Simulation summary

r²SCAN on HSE06 geometries gives the Mg_Hf–Cuᵢ pair in monoclinic hafnium dioxide (charge +2, spin 1/2, about C1 symmetry, nucleus: Cu with 4 O at 1.81 to 1.84 Å, 1 Mg at 2.49 Å and 1 Hf at 2.65 Å, part of the defect, 3.57 Å from the atom with the most spin) (remark: not checked against measurements) a quadrupole coupling eQVzz/h of ⁶³Cu of 58.8 MHz.
DD-PBE0 on HSE06 geometries predicts that the Ga_Al–Cuᵢ pair in sapphire (aluminium oxide) (charge 0, spin 1/2, about C3 symmetry, nucleus: Cu with 1 Ga at 2.10 Å, 6 O at 2.12 to 2.17 Å and 1 Al at 2.28 Å, part of the defect, 2.1 Å from the atom with the most spin) (remark: not checked against measurements; this charge is never the stable one) has a quadrupole coupling eQVzz/h of ⁶³Cu of -6.84 MHz.
hybrid DFT (HSE06) gives the Ge_Si–Cuᵢ pair in silicon (charge 0, spin 1/2, about C2v symmetry, nucleus: Cu with 9 Si at 2.42 to 2.76 Å and 1 Ge at 2.79 Å, part of the defect and with the most spin) (remark: not checked against measurements; probably depends on the cell's size) a quadrupole coupling eQVzz/h of ⁶³Cu of 1.05 MHz.